Simulation summary

Sr3HfV2O9 (space group C2); r2SCAN+U and HSE06; 44 component of the elastic stiffness tensor in Voigt notation: 103 GPa; 55 component of the elastic stiffness tensor in Voigt notation: 105 GPa; 66 component of the elastic stiffness tensor in Voigt notation: 100 GPa; 15 component of the elastic stiffness tensor in Voigt notation: -2.6 GPa; 25 component of the elastic stiffness tensor in Voigt notation: 11.9 GPa; 35 component of the elastic stiffness tensor in Voigt notation: 4.8 GPa
Na3SbSe3 (space group No. 198); r2SCAN+rVV10; square root of the per-axis mean-square displacement (MSD) of Na at 0 K: 0.078 Å; square root of the per-axis mean-square displacement (MSD) of Sb at 0 K: 0.043 Å; square root of the per-axis mean-square displacement (MSD) of Se at 0 K: 0.051 Å
MnSnGeO6 (space group No. 102); r2SCAN+U; first moment of the normalized manganese partial phonon density of states: 342 1/cm; first moment of the normalized tin partial phonon density of states: 217 1/cm; first moment of the normalized germanium partial phonon density of states: 268 1/cm; first moment of the normalized oxygen partial phonon density of states: 494 1/cm
Sr4GaRuO8 (space group No. 65); r2SCAN and HSE06; high-frequency relative permittivity: 4.39; ε_0 − ε_∞: 15.5; index of refraction: 2.10; birefringence Δn: 0.072; below-gap reflectance: 0.125; electronic polarisability: 24.1 Å³ per formula unit
Cd5SeS4 (space group R3m); r2SCAN+rVV10; Cd c-axis RMS displacement at 298 K: 0.144 Å; r.m.s. amplitude of thermal vibration of Cd transverse to the c-axis at T = 298 K: 0.143 Å; Se c-axis RMS displacement at 298 K: 0.132 Å; r.m.s. amplitude of thermal vibration of Se transverse to the c-axis at T = 298 K: 0.139 Å; S c-axis RMS displacement at 298 K: 0.129 Å; r.m.s. amplitude of thermal vibration of S transverse to the c-axis at T = 298 K: 0.125 Å
Nb4VS8 (space group P63/mmc); r2SCAN; Nb c-axis RMS displacement at 298 K: 0.064 Å; r.m.s. amplitude of thermal vibration of Nb transverse to the c-axis at T = 298 K: 0.060 Å; V c-axis RMS displacement at 298 K: 0.061 Å; r.m.s. amplitude of thermal vibration of V transverse to the c-axis at T = 298 K: 0.071 Å; S c-axis RMS displacement at 298 K: 0.070 Å; r.m.s. amplitude of thermal vibration of S transverse to the c-axis at T = 298 K: 0.070 Å
Cu2HgSiSe2S2 (space group No. 5), mobile electrons; r2SCAN + SOC (remark: The undoped crystal's own electrons and holes change the coefficient by 10 μV/K or more up to 10¹⁸ per cm³ at 600 K and up to 10¹⁹ at 900 K, and the second set's often at heavier doping and lower temperature too. Those values hang on the gap, and on giving electrons and holes the same relaxation time. r2SCAN usually makes a gap too narrow. HSE06 gives these bands a gap of 1.19 eV); maximum power factor per unit relaxation time (PF/τ) at 300 K: 5.3 ×10¹⁰ W/(m K² s); maximum power factor per unit relaxation time (PF/τ) at 600 K: 17 ×10¹⁰ W/(m K² s); maximum power factor per unit relaxation time (PF/τ) at 900 K: 30 ×10¹⁰ W/(m K² s)
HfZr3O8 (space group No. 2); r2SCAN; minimum hafnium–oxygen bond distance d_min: 2.05 Å; minimum zirconium–oxygen bond distance d_min: 2.05 Å
SrSnIrO6 (space group No. 163), T/K = 300; r2SCAN; 100 × F_cubic/F_harmonic at classical thermal displacements: 15; four-phonon share of heat-carrying phonon scattering in per cent: 6; Wigner coherence term as a percentage of total κ_L: 3
Ca2TaVO6 (space group No. 14); r2SCAN+U and HSE06; high-frequency relative permittivity: 4.44; ε_0 − ε_∞: 19.1; index of refraction: 2.11; birefringence Δn: 0.023; below-gap reflectance: 0.127; electronic polarisability: 14.9 Å³ per formula unit
3R-Ta2CS2 (space group R-3m); r2SCAN+rVV10; volume: 15.9 Å^3/atom
Ca2InTaO6 (space group P21/c); r2SCAN; rms vibrational amplitude of Ta in the a direction at 298 K: 0.056 Å; r.m.s. amplitude of vibration of tantalum parallel to the b axis at 298 K: 0.055 Å; Ta c-axis RMS displacement at 298 K: 0.056 Å; rms vibrational amplitude of O in the a direction at 298 K: 0.082 Å; r.m.s. amplitude of vibration of oxygen parallel to the b axis at 298 K: 0.082 Å; O c-axis RMS displacement at 298 K: 0.085 Å